1. monoclinic HfO₂, P_O defect, on the O site with 3 Hf neighbours at a mean 2.08 Å, net spin 0 μB at charge +5 and 1 μB at charge +4, in a metastable form at charge +4: HISS (remark: it has rearranged away from the named sites; one charge is never the lowest (negative U); an unsure charge correction; such barriers missed their lab check, and real ones can be far lower) electron capture barrier Eb (classical, CCD, initial charge state q = +5) 0.96 eV, Marcus barrier for electron capture in charge state +5 0.05 eV
2. (0001) face of beta-Si₃N₄ carrying 6.0 NH₂ sites and 6.0 NH sites per nm², band of the rock of NH2 bonded to Si (2 modes per cell) at the reacting site before the step N-H* + SiMe3Cl → N-SiMe2Cl* + CH4, 1.5 nm² cell: r2SCAN+rVV10 (remark: not checked against measurements; less sure, as it couples to atoms that were held) IR intensity per cell with the field normal to the surface 5.4 km/mol
3. amorphous oxide of Ga and Zn in the atomic ratio 1:5, O atom (neighbours Ga at 1.78 Å (which has 4 O), Ga at 1.83 Å (4 O), Zn at 2.00 Å (4 O)), defect-free, quenched sample 1: LAK ΔSCF on r2SCAN geometries (remark: not checked against measurements; a learned potential made the glass) oxygen 1s core-level binding energy minus its mean value in the film without defects 0.49 eV
4. non-crystalline SiO₂ carrying 4.1 OH per nm² of surface, C atom (in a molecule with no bond to the surface; bonded to 3 H and N; one of 3 alike) of intact adsorbed NMe3, coverage 0.69 per nm²: r2SCAN ΔSCF on r2SCAN+rVV10 geometries (remark: not checked against measurements; one small patch, and a learned potential made the glass; the surface is metastable, as it has a lower form; at best metastable, as a reacted form is lower) core-level C 1s binding-energy shift (relative to C bonded to 3 H and N in gaseous NMe3) 0.58 eV, initial-state part of the C 1s shift (relative to C bonded to 3 H and N in gaseous NMe3) 1.18 eV, final-state (screening) part of the C 1s shift (relative to C bonded to 3 H and N in gaseous NMe3) -0.60 eV
5. isolated Si⁰–Y⁰ atom pair, lowest electronic state found, positive if the Y end is positive: scalar-relativistic r2SCAN μ(R = 0.5 Å) 2.86 D, μ(R = 0.6 Å) 4.64 D, μ(R = 0.7 Å) 4.76 D, μ(R = 0.8 Å) 4.55 D, μ(R = 0.9 Å) 3.82 D, μ(R = 1 Å) 3.44 D
6. gaseous TiCl(NH2)3: PBE0-D3(BJ) μ 2.90 D, E(HOMO) -7.58 eV, calculated HOMO–LUMO gap 6.23 eV, zero-point vibrational energy 200.5 kJ/mol, molar entropy under standard conditions of pressure, 298 K 377 J/(mol K), strongest IR band position (harmonic) 734 cm^-1
7. gas-phase dissociation ZnMeBr⁺ → ZnBr + CH3⁺: ωB97M-V//ωB97X-D3(BJ) (remark: not checked against measurements) ΔE_diss(0 K) 2.76 eV
8. InGaZnO₄ (P2/m), (Ga_Zn–Zn_Ga) defect complex, with its cations ordered, in its lowest form at each charge: HSEsol (remark: not checked against measurements) lowest eigenvalue of the elastic dipole tensor in charge state 0 (positive for lattice expansion) -1.3 eV, median of the three elastic dipole tensor eigenvalues for the defect with charge 0 (positive when the crystal tends to expand) 0.8 eV, P1 in the 0 charge state (elastic dipole principal values ordered P1 ≥ P2 ≥ P3, positive for dilatation of the crystal) 1.6 eV
9. GeSi3 (P-4m2), Al on Si's site, an ordered alloy, on the 2g site with 2 Si + 2 Ge neighbours at a mean 2.38 Å, with the pure elements as reservoirs: DFT-HSE06 (remark: not checked against measurements) formation energy with the Fermi level at midgap 0.56 eV, favoured charge state with the Fermi energy at the middle of the band gap -1 e, defect formation energy at the valence band maximum (q = 0) 0.83 eV, defect formation energy at the valence band maximum (q = -1) 1.02 eV
10. thermally activated (plasma-free) ALD of CoSi₂ on CoSi₂(111) with Si termination, half-cycles in the order Co₂(CO)₈, Si₃H₈, doses: 10 Pa for 2 s then 100 Pa for 10 s, with 5 s purges: a mean-field microkinetic model on RPBE//rev-vdW-DF2 (worse than guessing on published processes) (remark: this model missed its lab check; growth from the precursor alone may be false; the model has no sink for the precursor's carbon, so any that stays limits growth; no growth of CoSi2, with solid SiC favoured; that may be false, as this functional puts deposition too far uphill) net per-cycle Co growth at 100 °C 0.00 atoms/nm², net per-cycle Si growth at 100 °C 0.00 atoms/nm², net per-cycle Co growth at 200 °C 0.00 atoms/nm², net per-cycle Si growth at 200 °C 0.00 atoms/nm²
11. H/Si(110) (1 H on each first-layer Si), reaction Si-H* + SiHCl3 → Si-Cl* + SiH2Cl2, 1.25 nm² cell, gas at 10 Pa: transition-state theory on ωB97M-V//r2SCAN+rVV10 (remark: r2SCAN+rVV10 missed its lab check on sticking probabilities) log10 of the net rate per site in s⁻¹ at 150 °C, for this reaction in the absence of competing ones -21.7, log10 of the net rate per site in s⁻¹ at 250 °C, for this reaction in the absence of competing ones -17.5, log10 of the net rate per site in s⁻¹ at 350 °C, for this reaction in the absence of competing ones -14.7, log10 of the net rate per site in s⁻¹ at 450 °C, for this reaction in the absence of competing ones -12.6
12. clean Mo(110), reaction WCl4* → WCl3* + Cl* (further dissociation; following WCl5 → WCl4* + Cl*; the grafted W is bonded to four Mo of the surface), 1.12 nm² cell: r2SCAN+rVV10 TS bond length of the W–Cl bond that is cleaved 3.10 angstrom, lower limit of the transition-state imaginary frequency 24 cm^-1
13. Ni-doped Σ5 (210)[001] symmetric tilt grain boundary in fcc Cu, substituting for Cu, 7.0 solute atoms per nm²: LAK + Landauer transport (remark: the same calculation in r2SCAN missed its lab check on pure metals' clean boundaries; the solute hardly binds there; the solute's site lies off the boundary plane) additional specific resistance due to the solute 0.114 fΩ m², RA product 0.260 fΩ m², mean electron reflection probability 23.1 %, area-normalised Landauer conductance, G/A 0.8880 ×10¹⁵ S/m²
14. Mo(N(CH3)2)2(NH3) adsorbed on Mo/N-terminated β-Mo2N(001): optB88-vdW//rev-vdW-DF2 (remark: the same calculation in rev-vdW-DF2 missed its lab check) reaction energy to form it from solid molybdenum and gaseous CH₄, NH₃ and H₂ 0.69 eV
15. gaseous SF3Cl, name: chlorotrifluorosulfur: CCSD(T)//ωB97X-D3(BJ) electron affinity (adiabatic) 2.22 eV
16. the gas-phase dissociative ionization e⁻ + InH3(NHMe2) → InH3⁺ (as loosely held pieces) + HNMe2 + 2 e⁻: PBE0-D3(BJ)//ωB97X-D3(BJ) (remark: not checked against measurements) thermochemical onset at 0 K 10.34 eV
17. Ru(cymene)(tmm) adsorbed on Ru(0001), cymene: p-cymene, tmm: trimethylenemethane: detailed balance with unit sticking on rev-vdW-DF2 (remark: this method missed its lab check on binding energies) log10 k_des (s⁻¹) at 200 °C -1.1, log10 k_des (s⁻¹) at 300 °C 2.3, log10 k_des (s⁻¹) at 400 °C 4.6
18. gaseous SiH2F, name: fluorosilyl radical: binary-encounter-Bethe (BEB) theory on Hartree-Fock orbitals with an ωB97M-V threshold peak electron-impact total ionization cross section (TICS) 4.65 Å²
19. graphene-supported Co_2 cluster, unreacted with the surface: rev-vdW-DF2 (remark: the same calculation in r2SCAN+rVV10 missed its lab check) energy of the heaped or upright form less the flat-lying form -0.60 eV
20. ZrCuSi₂ (P4/nmm), r2SCAN structure: r2SCAN + Boltzmann transport with a constant mean free path (remark: this method missed its lab check) weak-field ordinary Hall coefficient at 295 K with the magnetic field along the a axis 6.57 ×10⁻¹⁰ m³/C, low-field ordinary RH (295 K, H ∥ c) 1.60 ×10⁻¹⁰ m³/C, orientation-averaged normal Hall coefficient at 295 K (low field, negative for n-type conduction) 4.92 ×10⁻¹⁰ m³/C
21. gaseous Sc(OH), name: hydroxoscandium: binary-encounter-Bethe (BEB) theory on Hartree-Fock orbitals with an ωB97M-V threshold (remark: not checked against measurements; its ionization threshold is unsure; Hartree-Fock's electronic state may differ from DFT's; spin-contaminated) total electron ionization cross section at 50 eV 7.21 Å², total electron ionization cross section at 70 eV 7.05 Å², total electron ionization cross section at 100 eV 6.55 Å², total electron ionization cross section at 200 eV 5.01 Å², total electron ionization cross section at 500 eV 2.91 Å², total electron ionization cross section at 1000 eV 1.77 Å²
22. OH⁺ + SnF + 2e⁻ fragmentation channel of gas-phase SnF(OH) under electron impact: ωB97M-V//ωB97X-D3(BJ) (remark: not checked against measurements) thermochemical onset at 0 K 17.08 eV
23. Cu_Si substitutional defect at the coincidence-site interface of tetragonal-phase MoSi₂(110) and Ti-terminated TiN(111), one solute atom per 0.71 nm², matched at 4:9 surface cells, rotated by 0.1°, TiN strained by 0.9% and 0.6%: RPBE (remark: not checked against measurements; an idealized interface, with no sites tried inside the TiN) segregation energy at the most stable site, relative to a substitutional site in bulk MoSi₂ (negative = favorable segregation) -0.59 eV
24. P42/nmc-phase Hf₀.₇₅Zr₀.₂₅O₂ whose cation sites are 6.25% Sc and whose O sites are 1.56% vacant, the vacancies compensating the dopant, stress-free, one quasi-random Hf23Zr7Sc2O63 cell: DFT (LDA) (remark: the same calculation in r2SCAN+rVV10 missed its lab check; functionals disagree widely) one third of the trace of the static dielectric tensor at fixed strain 44.5, minimum principal value of the static relative permittivity tensor at fixed strain 20.0, intermediate principal value of the clamped static dielectric tensor 54.4, highest principal static relative permittivity at constant strain 59.3